Computed values

Q: What does DFT (r2SCAN) give for the neutral point defect Vac_S (site 2 of 2) in LiGaS2 (space group Pna21) (32-atom cell)?
A: The mean outward shift of the defect site's first shell of neighbours is 0.105 Å and the largest shift of a host atom is 0.964 Å.

Q: What does DFT (PBEsol) give for a neutral Ta vacancy in Ta2V (space group I4/mmm) (27-atom cell)?
A: The mean outward shift of the defect site's first shell of neighbours is 0.004 Å and the largest shift of a host atom is 0.148 Å.

Q: What does DFT (PBEsol) give for the neutral point defect Ga_Al in Cu2GaAlSe4 (space group I-4) (32-atom cell)?
A: The mean outward shift of the defect site's first shell of neighbours is 0.019 Å and the largest shift of a host atom is 0.022 Å.

Task: estimate the DFT (PBE) result for the neutral point defect Vac_Si in MgSiO3 (space group C2/m) (30-atom cell).
Answer: mean outward shift of the defect site's first shell of neighbours 0.243 Å and largest shift of a host atom 0.613 Å

Q: What does PBE+D3(BJ) give for the neutral point defect Sn_Se (site 3 of 3) in SnPtSSe3 (space group P3m1) (24-atom cell)?
A: The mean outward shift of the defect site's first shell of neighbours is 0.017 Å and the largest shift of a host atom is 0.217 Å.

Q: What does DFT (PBE) give for the neutral point defect Vac_Se (site 2 of 2) in Mn6TeSe5 (space group R32) (24-atom cell)?
A: The mean outward shift of the defect site's first shell of neighbours is 0.212 Å and the largest shift of a host atom is 0.235 Å.

Task: estimate the DFT (PBEsol) result for the neutral point defect Vac_C in rock-salt ZrC (space group Fm-3m) (32-atom cell).
Answer: mean outward shift of the defect site's first shell of neighbours 0.078 Å and largest shift of a host atom 0.078 Å

Task: estimate the DFT (PBEsol) result for the neutral point defect Ta_Nb (site 2 of 3) in HfTa2Nb3N6 (space group Pm) (24-atom cell).
Answer: mean outward shift of the defect site's first shell of neighbours -0.013 Å and largest shift of a host atom 0.015 Å

Q: What does DFT (PBE) give for the neutral point defect Vac_Hg (site 3 of 3) in HgZnS2 (space group P3m1) (36-atom cell)?
A: The mean outward shift of the defect site's first shell of neighbours is -0.204 Å and the largest shift of a host atom is 0.265 Å.

Q: What does DFT (PBE) give for the neutral point defect Mo_Si in MoSi2 (space group Fmmm) (under +0.75% of biaxial strain in the (110) plane, 27-atom cell)?
A: The mean outward shift of the defect site's first shell of neighbours is 0.020 Å and the largest shift of a host atom is 0.034 Å.

Q: What does DFT (PBE) give for the neutral point defect Vac_O (next to 1 Ge and 2 Sn) in SnGeO4 (space group I41md) (36-atom cell)?
A: The mean outward shift of the defect site's first shell of neighbours is -0.145 Å and the largest shift of a host atom is 0.577 Å.

Task: estimate the DFT (r2SCAN) result for the neutral point defect Vac_Hf (site 2 of 2) in Hf3SnO8 (space group Immm) (24-atom cell).
Answer: mean outward shift of the defect site's first shell of neighbours 0.208 Å and largest shift of a host atom 0.585 Å

Task: estimate the PBE+D3(BJ) result for a neutral S-on-Mo antisite (next to 5 S and 1 Se) in W2Mo2S5Se3 (space group Pm) (24-atom cell).
Answer: mean outward shift of the defect site's first shell of neighbours 0.025 Å and largest shift of a host atom 0.090 Å

Task: estimate the DFT (PBE) result for the neutral point defect Vac_Nb in NbSiC2 (space group R3m) (28-atom cell).
Answer: mean outward shift of the defect site's first shell of neighbours 0.096 Å and largest shift of a host atom 0.108 Å

Q: What does DFT (PBEsol) give for the neutral point defect Y_Al (14-fold site) in YCu4Al8 (space group Immm) (26-atom cell)?
A: The mean outward shift of the defect site's first shell of neighbours is 0.058 Å and the largest shift of a host atom is 0.175 Å.

Task: estimate the DFT (PBE) result for the neutral point defect Vac_Sn (site 2 of 4) in SnGe (space group P3m1) (32-atom cell).
Answer: mean outward shift of the defect site's first shell of neighbours -0.448 Å and largest shift of a host atom 0.458 Å

Q: What does DFT (PBE) give for the neutral point defect Vac_Sn (site 5 of 5) in Sn5Si7 (space group P3m1) (36-atom cell)?
A: The mean outward shift of the defect site's first shell of neighbours is -0.480 Å and the largest shift of a host atom is 0.635 Å.

Q: What does DFT (PBEsol) give for the neutral point defect Va_V (site 3 of 3) in NbVN2 (space group P-6) (36-atom cell)?
A: The mean outward shift of the defect site's first shell of neighbours is 0.114 Å and the largest shift of a host atom is 0.128 Å.

Q: What does DFT (PBEsol) give for a neutral Ti vacancy in TiOsP (space group P31m) (27-atom cell)?
A: The mean outward shift of the defect site's first shell of neighbours is 0.008 Å and the largest shift of a host atom is 0.514 Å.

Task: estimate the DFT (PBEsol) result for the neutral point defect Si_Au in CoAuSi2 (space group Pmn21) (32-atom cell).
Answer: mean outward shift of the defect site's first shell of neighbours -0.101 Å and largest shift of a host atom 0.339 Å

Task: estimate the DFT (PBE) result for a neutral S vacancy in BaTaS3 (space group P63/mmc) (30-atom cell).
Answer: mean outward shift of the defect site's first shell of neighbours 0.155 Å and largest shift of a host atom 0.204 Å

Q: What does PBE+D3(BJ) give for the neutral point defect Vac_Bi (site 3 of 3) in Bi3SbSTe5 (space group P1) (30-atom cell)?
A: The mean outward shift of the defect site's first shell of neighbours is -0.007 Å and the largest shift of a host atom is 0.308 Å.

Task: estimate the DFT (PBEsol) result for the neutral point defect Vac_Ta in BaTa3O6 (space group Cm) (30-atom cell).
Answer: mean outward shift of the defect site's first shell of neighbours 0.303 Å and largest shift of a host atom 0.586 Å

Q: What does DFT (PBE) give for the neutral point defect Vac_Ge (site 1 of 2) in Ge5SiN8 (space group I-4) (28-atom cell)?
A: The mean outward shift of the defect site's first shell of neighbours is 0.048 Å and the largest shift of a host atom is 0.152 Å.